We ran PBE0-D3(BJ)//ωB97X-D3(BJ) on the gas-phase dissociative electron attachment e⁻ + MoCl5(NHMe) → MoCl5⁻ + NHMe (remark: not checked against measurements) and found that its thermochemical threshold energy at 0 K is -2.70 eV.

We ran PBE0-D3(BJ)//ωB97X-D3(BJ) on the precursor complex in the gas-phase ligand metathesis of BCl$_{3}$ with Al(C$_{2}$H$_{5}$)$_{3}$ giving BCl$_{2}$CH$_{2}$CH$_{3}$ and Al(C$_{2}$H$_{5}$)$_{2}$Cl (singlet spin state) (remark: not checked against measurements) and found that its enthalpy at 298 K relative to the separated reactants is -20.7 kJ/mol.

We ran PBEsol ΔSCF on r2SCAN+rVV10 geometries on a C atom (in C6H16HfN2; bonded to 3 H and N; one of 2 alike) of the adsorbed product of the step O-H* + O-Hf(NEtMe)3* → (O)2Hf(NEtMe)2* + HNEtMe (earlier: Hf(NEtMe)4 binds at O-H and loses NEtMe as HNEtMe) on hydroxyl-terminated hexagonal La$_{2}$O$_{3}$(0001) with a surface OH density of 10.0 nm⁻² (coverage = 0.83/nm2) (remark: not checked against measurements; one of several forms of this termination; the surface is metastable, as it has a lower form; the product may have lower forms; a little less sure, as it converged slowly) and found that its core-level C 1s binding-energy shift (relative to C bonded to 3 H and N in gaseous Hf(NEtMe)4) is -1.74 eV.

When interstitial Ta in TaSi2 (P6222) (Ta-Si dumbbell on Si's site, oriented about ⟨1-22⟩) is calculated with PBEsol + dilute-defect thermodynamics with r2SCAN vibrations (remark: not checked against measurements), the log10 of the equilibrium concentration per lattice site at 400 °C (stoichiometric crystal) is -48.0, the log10 of the equilibrium concentration per lattice site at 400 °C (0.2 at.% excess Si) is -60.9 and the log10 of the equilibrium concentration per lattice site at 400 °C (0.2 at.% excess Ta) is -34.9.

We ran HSE06 hybrid DFT on interstitial Cl in amorphous In-Ga oxide (In:Ga = 1:1) (at a site where it rests at charge -1 as a chloride ion, with Cl bonded to Ga at 2.51 Å, In at 2.74 Å, In at 2.79 Å, Fermi level at the conduction band minimum, against ½Cl2) (remark: a learned potential made the glass; not checked against measurements; one site in one model) and found that its formation energy (charge -1) is -0.29 eV.

When an O atom (bonded to 1 In and 3 Zn; to 1 Ga and 2 Zn without the defect; 2.50 Å from the defect) at interstitial H (charge -1; as H on metal; nearest metals Ga at 1.6 Å, Zn at 1.8 Å, Zn at 2.9 Å, Ga at 3.1 Å and Zn at 3.5 Å) in amorphous InGaZnO4 is calculated with r2SCAN meta-GGA (remark: not checked against measurements; a learned potential made the glass; usually not the lowest form at this charge; includes a lasting rearrangement of the glass; without the cell's charged background, about 0.2 eV higher per unit of positive charge; with the core hole its sign may differ), the initial-state O 1s binding-energy shift (relative to its element's mean in the defect-free film) is -0.74 eV and the initial-state O 1s binding-energy shift (relative to the same atom without the defect) is -0.46 eV.

When a rhenium-on-aluminum substitution (ReAl) in alpha-Al$_{2}$O$_{3}$ (charge state +1, 3 unpaired electrons, free-carrier scattering neglected, directionally averaged) is calculated with r2SCAN + T-matrix and Boltzmann transport (remark: this method missed its lab check on dopants that give free carriers; the defect's scattering is probably a little low; leaves out scattering by the defect's spin or reorientation; may not be converged in the phonon mesh), the lattice thermal conductivity at 300 K (1e17 defects/cm³) is 39.5 W/(m K), the lattice thermal conductivity at 300 K (1e18 defects/cm³) is 39.1 W/(m K), the lattice thermal conductivity at 300 K (1e19 defects/cm³) is 36.4 W/(m K), the lattice thermal conductivity at 300 K (1e20 defects/cm³) is 25.8 W/(m K) and the lattice thermal conductivity at 300 K (1e21 defects/cm³) is 10.9 W/(m K).

When Al(N(CH3)3) adsorbed on Rh(111) is calculated with rev-vdW-DF2, the net Bader charge on the adsorbate is 1.79 e, the work function change on adsorption (one adsorbate per 1.01 nm²) is -2.34 eV and the highest harmonic wavenumber of the adsorbate is 3037 cm-1.

We ran HSE06 hybrid DFT on a phosphorus–fluorine defect pair (P$_{N}$–F$_{i}$) in wurtzite GaN (charge 0, spin 1/2, about Cs symmetry, nucleus: Ga with 3 N at 1.91 to 1.93 Å and 1 P at 2.27 Å, 2.27 Å from the atom with the most spin) (remark: this charge is never the stable one; the isotropic part lacks core polarization) and found that its principal ⁶⁹Ga hyperfine value (smallest in size) is 53.8 MHz, its principal ⁶⁹Ga hyperfine value (middle in size) is 54.0 MHz and its principal ⁶⁹Ga hyperfine value (largest in size) is 222 MHz.

When the gas-phase formation of Ni(CH$_{2}$CHCH$_{2}$)(SiH$_{3}$) and CH$_{3}$CHCH$_{2}$ from Ni(CH$_{2}$CHCH$_{2}$)$_{2}$ and SiH$_{4}$ by silylation is calculated with ωB97M-V//ωB97X-D3(BJ) (remark: not checked against measurements), the reaction enthalpy at 298 K is 94.3 kJ/mol, the Gibbs energy of reaction at 100 °C and 1 bar is 69.8 kJ/mol, the Gibbs energy of reaction at 200 °C and 1 bar is 63.4 kJ/mol, the Gibbs energy of reaction at 300 °C and 1 bar is 57.1 kJ/mol and the Gibbs energy of reaction at 400 °C and 1 bar is 50.9 kJ/mol.

When Sn on P's site at the coherent twin boundary on (111) in GaP (F-43m) (a rotation twin, charge -1, relative to its site in the bulk on the polar fault's lower-energy side) is calculated with HSE06 on r2SCAN geometries (VASP) (remark: not checked against measurements; uncertain by about 0.005 eV from the potential step across the fault), the site energy (1.2 Å from the fault's middle towards the cation face, in hexagonal stacking) is -0.026 eV and the site energy (2.0 Å from the fault's middle towards the anion face, in cubic stacking) is -0.006 eV.

When an O atom (in a molecule with no bond to the surface; bonded to C; accepting 2 H bonds from O) of intact adsorbed tBuCOOH on α-cristobalite SiO2(101) with 4.9 single silanols per nm² (coverage 0.61 per nm²) is calculated with r2SCAN+rVV10, the bond length O-C is 1.23 Å, the shortest hydrogen-bond length from H to its acceptor (accepted from O) is 1.68 Å and the height above the adsorbate-free surface's top heavy atom is 1.2 Å.

When N penetration into Ru(0001) (θ_N = 5.2 nm⁻² (3 atoms/cell), least-bound atom, IS: lowest subsurface minimum at depth ≤ 2.15 Å, FS: lowest minimum at depth 2.15–4.3 Å, rest of the adlayer still adsorbed) is calculated with r2SCAN+rVV10 on rescaled rev-vdW-DF2 geometries (remark: not checked against measurements), the overall barrier (without zero-point energy) is 1.79 eV.

We ran r2SCAN-D4//PBE0-D3(BJ) on the gas-phase reaction SiH2(NEt2)2 → SiH3(NEt2) + EtN=CHMe (remark: not checked against measurements) and found that its reaction enthalpy at 298 K is 139.9 kJ/mol.

We ran CCSD(T)//ωB97X-D3(BJ) on the gas-phase ion-pair formation e⁻ + IrH(CO)3 → Ir(CO)3⁺ + H⁻ + e⁻ (remark: not checked against measurements) and found that its thermochemical threshold energy at 0 K is 10.27 eV.

We ran PBEsol + Landauer transport on the Σ17 (223)[1-10] symmetric tilt grain boundary in rock-salt TaC (remark: the same calculation in r2SCAN missed its lab check on pure metals' clean boundaries) and found that its specific resistance is 1.20 fΩ m², its mean electron reflection probability is 57.6 % and its Landauer conductance per area is 0.4779 ×10¹⁵ S/m².